Simulation summary

## a-InGaZnO₄ (cooling rate 3 K/ps), Zn atom (bonded to 4 O; to 5 O without the defect; 2.57 Å from the defect) at interstitial H (charge -1; as a hydroxyl; nearest metals Ga at 2.3 Å, Zn at 2.5 Å, Zn at 2.6 Å, In at 3.0 Å and Zn at 3.1 Å)
DFT (r2SCAN) results
remark: not checked against measurements; a learned potential made the glass; it may ionize in a larger cell; metals trap two of the electrons, and in HSE06 such forms are almost never as stable as charge +1; without the cell's charged background, about 0.2 eV higher per unit of positive charge; with the core hole its sign may differ
initial-state contribution to the Zn 1s binding energy shift from the average over Zn atoms in the defect-free film: -0.27 eV
Zn 1s binding energy shift in the initial-state approximation, relative to the same atom without the defect: -0.11 eV